Computed values

| Crystal | Symmetry | Case | observed | Functional | Remark | Result |
|---|---|---|---|---|---|---|
| monoclinic PtSeTe | Cm | bismuth atom occupying a tellurium lattice site (site 1 of 3), 1 out of 9 | - | PET-OMat-S (machine-learned potential) | - | ΔE_sub 0.2 eV |
| (100)-oriented tetragonal Ni3Fe surface | I4/mmm | 7.0 Å thick film | - | r2SCAN meta-GGA | - | magnetic moment per atom 1.3 μB/atom |
| trigonal GaP | P3m1 | magnesium atom occupying a gallium lattice site, 1 out of 18 | undoped GaP (phase not stated): band gap = 2.25 eV (298 K, from conductivity slope or optical absorption edge, not stated which) | PBE0 | - | calculated widest DOS gap near the Fermi level EF 1.734 eV; calculated energy separation between the highest filled and lowest empty states 0.611 eV; total magnetization of the cell 1 μB; largest single-site spin moment (m_max) 0.047 μB |
| orthorhombic BiPO4 | Cmcm | - | BiPO4 (monoclinic, P21/c): formation enthalpy = -1173 kJ/mol | MS2 | doubtful: it includes the strain energy of another functional's geometry | formation energy from the elements -2.1 eV/atom |
| (100)-oriented orthorhombic Pt3Ge2 surface | Cmcm | 7.1 Å thick film | - | GGA-PBE | - | surface energy σ 1.0 J/m2 |
| monoclinic Al7InP4As2Sb2 | Cm | - | - | GGA-PBEsol | - | average distance from In to its 4 nearest neighbors 2.587 Å; average distance from Al to its 4 nearest neighbors 2.477 Å |
| ZnTiSb2 | R3m | sheet, 2 layers | - | PBE+D3(BJ) | doubtful | electron affinity 4.4 eV |
| orthorhombic ordered Ge1.5Si1.5N4 | Imm2 | neutral missing silicon atom (6-fold site), 28-atom simulation cell | - | B3LYP | doubtful: the cell, or its vacuum, may be too small for this result | calculated widest DOS gap near the Fermi level EF 3.578 eV; calculated energy separation between the highest filled and lowest empty states 3.578 eV |
| monoclinic InGa2Al3P6 | Cm | - | - | GGA-PBE | - | empirically predicted hardness HV 6.819 GPa; isotropic aggregate VP 6.410 km/s; vt (polycrystal) 3.685 km/s; Debye characteristic temperature from elastic data 437.0 K |
| NiAgCu2 | P21/m | - | - | GGA-PBEsol | - | volume per atom 13 Å3/atom |
| (0001)-oriented hexagonal Ti surface | P6/mmm | 14.9 Å thick film | Ti (phase not stated): mean surface energy = 1.69 J/m² (at melting point) | r2SCAN meta-GGA | - | surface energy σ 2.0 J/m2 |
| (100)-oriented tetragonal ThBi2 surface | P4/nmm | 11.3 Å thick film | - | r2SCAN meta-GGA | - | surface energy σ 0.9 J/m2 |
| monoclinic Ni2Cu5 | C2/m | - | - | PET-OMat-S (machine-learned potential) | - | G_VRH 62.60 GPa; E_VRH 166.3 GPa; Poisson's ratio (Voigt–Reuss–Hill average) 0.329; isotropic aggregate VP 5.210 km/s; vt (polycrystal) 2.632 km/s; Debye characteristic temperature from elastic data 390.1 K |
| monoclinic YScInGaN4 | P2/m | - | - | SevenNet-l3i5 (machine-learned potential) | doubtful: the cell and its end members may not have kept one structure | excess enthalpy over a mechanical mixture of P2/m YScIn2N4 and P2/m YScGa2N4 40.43 meV atom⁻¹ |
| trigonal TiSnS2Te2 | P3m1 | neutral missing tellurium atom (next to 3 Sn), 24-atom simulation cell | - | GGA-PBEsol | doubtful | density of states N(E) averaged over approximately EF ± 0.4 eV 0.465 states/eV per atom |
| Si2N2O | Cmc21 | (010) surface, 5.5 Å film | - | HSE06@PBE | - | electron affinity 3.2 eV |
| (001)-oriented B27 FeB surface | - | 4.0 Å thick film | - | GGA-PBE | - | surface energy σ 2.6 J/m2 |
| hexagonal TaMoS4 | P-6m2 | - | - | GGA-PBE | doubtful | density of states N(E) averaged over approximately EF ± 0.4 eV 0.324 states/eV per atom |
| (001)-oriented B1 ScSe surface | - | 21.6 Å thick film | - | PET-OMat-S (machine-learned potential) | - | surface energy σ 0.2 J/m2 |
| (100)-oriented orthorhombic ordered Sn0.5Ge0.5O2 surface | Pmn2_1 | 9.2 Å thick film | - | GGA-PBE | doubtful: it includes the strain energy of another functional's geometry | surface energy σ 1.4 J/m2 |
| rhombohedral Sb2S3 | R-3m | 2D slab, 3 ML | - | r2SCAN+D4 | - | ionization potential 5.8 eV |
| rhombohedral SnBiSbTe4 | R3m | iodine atom occupying a tellurium lattice site (next to 3 Bi and 3 Sn), 1 out of 16 | - | rev-vdW-DF2 | - | lattice parameter a 4.444 Å; lattice parameter c 41.48 Å; mean dopant–neighbour distance over the 6 closest atoms 3.348 Å; ΔV_atom/V_atom 1.290 % |
| Al4PAs2Sb | R3m | (11-20) surface, 10.2 Å film | - | GGA-PBE | - | ionization potential 5.0 eV |
| diamond-cubic Ge | Fd-3m | - | a = 5.66 Å (diamond), density = 5.323 g/cm³ (diamond cubic, 293 K) | r2SCAN meta-GGA | - | lattice parameter a 5.681 Å; mass density 5.262 g/cm³; mean nearest-neighbor separation 2.460 Å; average distance from Ge to its 4 nearest neighbors 2.460 Å |
| monoclinic La3YSc4O12 | Pm | - | - | HSEsol | - | calculated energy band gap 5.9 eV |
| tetragonal MnFeNi | I4mm | neutral antisite nickel on the manganese sublattice, 54-atom simulation cell | - | GGA-PBE | - | density of states N(E) averaged over approximately EF ± 0.4 eV 1.147 states/eV per atom; spin polarisation in the vicinity of the Fermi level 3.03 %; largest single-site spin moment (m_max) 2.615 μB |
| inverse Heusler Mn2RuSi | F-43m | (110) surface, 8.1 Å film | - | GGA-PBEsol | doubtful | magnetic moment per atom 0.9 μB/atom |
| Heusler FeCo2Si | - | - | - | GGA-PBEsol | - | volume per atom 11 Å3/atom |
| rhombohedral ordered Cd0.4Zn0.6O | R3m | - | Cd0.4Zn0.6O (alloy, wurtzite, P63mc): optical gap = 2.95 eV (direct, electrodeposited polycrystalline film, optical transmission) | PBE0 | - | calculated widest DOS gap near the Fermi level EF 1.892 eV; calculated energy separation between the highest filled and lowest empty states 1.892 eV |
| ScS | - | (110) film, about 9 Å thick, with La for the outermost Sc | - | GGA-PBEsol | - | calculated energy band gap 0.0 eV |
| orthorhombic MnFe6Co | Amm2 | neutral antisite cobalt on the iron sublattice (site 4 of 4), 32-atom simulation cell | - | GGA-PBEsol | - | average outward movement of the atoms coordinating the defect site -0.002 Å; maximum host-atom displacement Δr_max 0.010 Å |
| (010)-oriented orthorhombic WPdSi surface | Pnma | 7.3 Å thick film | - | GGA-PBE | - | mean nearest-neighbor separation 2.413 Å; film thickness t from the outermost nuclear positions 5.760 Å; shortest nearest-neighbor distance 2.375 Å |